First-principles data

When gaseous SH(NMe2) (name: (dimethylamido)hydridosulfur) is calculated with binary-encounter-Bethe (BEB) theory on G0W0 levels//ωB97X-D3(BJ) (remark: not checked against measurements), the total electron ionization cross section at 10 eV is 0.174 Å², the total electron ionization cross section at 12 eV is 0.815 Å², the total electron ionization cross section at 15 eV is 2.07 Å², the total electron ionization cross section at 20 eV is 4.82 Å², the total electron ionization cross section at 30 eV is 8.86 Å² and the total electron ionization cross section at 50 eV is 12.0 Å².
When an O atom (bonded to 1 In, 1 Ga and 1 Zn; 3.35 Å from the defect) at interstitial H (charge +1; as a hydroxyl; nearest metals In at 2.5 Å, Ga at 2.5 Å, In at 2.6 Å, In at 2.7 Å and Zn at 2.8 Å) in amorphous In-Ga-Zn oxide (In:Ga:Zn = 3:1:2) is calculated with DFT-r2SCAN (remark: such values missed their lab check; a learned potential made the glass), the nuclear quadrupole coupling constant C_Q of ¹⁷O is 4.67 MHz and the asymmetry parameter of the nuclear quadrupole interaction is 0.46.